ZrH₂Po in R3m was studied in r2SCAN shifted to the HSE06 gap + SOC, where its calculated onset energy in excess of the band gap E_g equals 0.47 eV, its direct absorption onset at α = 10 μm⁻¹ equals 0.91 eV, its α at 589 nm (direct transitions only) equals 36 per μm and its ideal solar cell efficiency for a 0.5 μm thick absorber with direct absorption only equals 2.1 %.
Within r2SCAN shifted to the HSE06 gap, Ag2S in P4/nmm is found to have a calculated onset energy in excess of the band gap E_g of 1.16 eV, a direct absorption onset at α = 10 μm⁻¹ of 2.57 eV, an α at 589 nm (direct transitions only) of 0.00 per μm and an ideal solar cell efficiency for a 0.5 μm thick absorber with direct absorption only of 6.4 %.
AuSbTe in C2/c was studied in r2SCAN+rVV10 shifted to the HSE06 gap, where its calculated onset energy in excess of the band gap E_g equals 0.28 eV, its direct absorption onset at α = 10 μm⁻¹ equals 0.82 eV, its α at 589 nm (direct transitions only) equals 83 per μm and its ideal solar cell efficiency for a 0.5 μm thick absorber with direct absorption only equals 9.9 %.
ordered BaSe₀.₂₅S₀.₇₅ in P2/m was studied in r2SCAN+rVV10 shifted to the HSE06 gap, where its calculated onset energy in excess of the band gap E_g equals 0.28 eV, its direct absorption onset at α = 10 μm⁻¹ equals 3.67 eV, its α at 589 nm (direct transitions only) equals 0.00 per μm and its ideal solar cell efficiency for a 0.5 μm thick absorber with direct absorption only equals 5.0 %.